* a-InZnO (In:Zn = 1:1), Zn atom (bonded to 4 O; 3.46 Å from the defect) at interstitial H (charge -1; as H on metal; nearest metals Zn at 1.7 Å, Zn at 1.7 Å, Zn at 2.1 Å, In at 3.4 Å and Zn at 3.5 Å): DFT (r2SCAN) (remark: not checked against measurements; a learned potential made the glass; usually not the lowest form at this charge; includes a lasting rearrangement of the glass; without the cell's charged background, about 0.2 eV higher per unit of positive charge; with the core hole its sign may differ) initial-state zinc 1s core-electron binding energy minus its mean value in the film without defects 0.06 eV, initial-state chemical shift of the Zn 1s XPS binding energy from the same atom's defect-free value 0.08 eV